β-Si3N4(0001) surface with 6.0 NH2 groups and 6.0 NH groups per nm², etch step (*N)2(*NH)Si(OCH3) + HF(g) + H2O(g) → (*N)2SiF(OCH3)···*NH2 + H2O(g) (HF adding across the Si-N back bond (to *NH), with H2O as the proton's relay), supercell cross-section 1.50 nm² | r²SCAN+rVV10 | slab valence band maximum (VBM) including surface states, relative to vacuum, before reaction: -4.30 eV | LUMO level of the slab before the etch step (E_vac = 0): -0.53 eV | E_HOMO of the reacted slab (E_vac = 0, any gas product removed): -4.34 eV | E_LUMO − E_vac of the slab (after the step, any gaseous product desorbed): -0.67 eV
α-cristobalite SiO2(101) with 4.9 single silanols per nm², after replacing 3.7 OH per nm² by F, 1.63 nm^2 surface supercell | r²SCAN+rVV10 | highest occupied state of the slab relative to the vacuum level: -8.82 eV | LUMO level of the slab relative to vacuum: -1.98 eV
clean Si(111)-2×2 with adatoms, reaction Ga(CH3)3(g) → Ga(CH3)2* + CH3* (dissociative adsorption; Ga(CH3)2 goes to the Si rest atom and CH3 to the Si adatom) at an adatom and the nearest rest atom (bare Si and bare Si), 1.54 nm² cell | r²SCAN+rVV10 (remark: its k-points omit Γ, so the gap may be too wide) | highest occupied orbital energy E_HOMO of the unreacted slab (vacuum level at zero): -5.13 eV | vacuum-aligned lowest empty level of the slab before the surface reaction: -4.34 eV
amorphous HfO2 film surface with an areal OH density of 6.7/nm², inhibitor layer of hexafluoroacetylacetone (enol) (bound by Hhfac + OH* → C5HO2F6* + H2O), 0.8 molecules per nm² in a 1.19 nm² surface cell | r²SCAN+rVV10 (remark: one patch of a glass that a learned potential made) | slab HOMO energy vs. vacuum: -5.81 eV | slab CBM vs. vacuum: -3.37 eV
(100)-oriented Si0.5Ge0.5 with a 2×1 surface whose dimer atoms each carry one H, etch step (*Ge)(*GeH)(*Si)SiH + H2O(g) → (*Ge)(*GeH)SiH(OH) + *SiH (H2O breaking the Si-Si back bond), initial d(Si–H) = 1.49 Å, d(Si–Si) = 2.36 Å, d(Si–Ge) = 2.40 and 2.45 Å at the reacting Si, 2.36 Å bond cleaved, 1.22 nm² supercell | r²SCAN+rVV10 (remark: its k-points omit Γ, so the gap may be too wide; one random arrangement of the alloy) | slab valence band maximum (VBM) including surface states, relative to vacuum, before reaction: -5.06 eV | LUMO level of the slab before the etch step (E_vac = 0): -3.38 eV
initially clean Ge(100)-p(2×2) with buckled dimers after adsorption of 3.1 Cl atoms per nm², 1.28 nm^2 surface supercell | HSE06//r²SCAN+rVV10 (remark: r2SCAN+rVV10 missed its lab check on level shifts) | highest occupied state of the slab relative to the vacuum level: -6.07 eV | LUMO level of the slab relative to vacuum: -4.96 eV
fluorinated bixbyite In2O3(111) (3.4 bridging F/nm²) after adsorption of 2.3 HF/nm², 1.78 nm^2 surface supercell | HSE06//r²SCAN+rVV10 (remark: a rebuilt layer, which a real surface needn't reach) | highest occupied state of the slab relative to the vacuum level: -8.17 eV | LUMO level of the slab relative to vacuum: -5.32 eV
amorphous Al2O3 film surface with an areal OH density of 7.2/nm², inhibitor layer of pinacolborane (bound by HBpin + H* → BC6H12O2* + H2), 0.9 molecules per nm² in a 1.11 nm² surface cell | r²SCAN+rVV10 (remark: one patch of a glass that a learned potential made; the slab has a lower form) | slab HOMO energy vs. vacuum: -6.44 eV | slab CBM vs. vacuum: -1.84 eV